Calculations on Hf(NEtMe)4 adsorbed on bare hexagonal La2O3(0001) (molecularly adsorbed at 0.83 per nm²) with r2SCAN+rVV10 yield a shortest N-La bond length between adsorbate and surface of 2.78 Å, a shortest Hf-O bond length between adsorbate and surface of 2.10 Å, a largest change in Hf–N bond distance upon adsorption of 0.115 Å, a largest change in C–N bond distance upon adsorption of 0.022 Å and a largest change in C–H bond distance upon adsorption of -0.013 Å.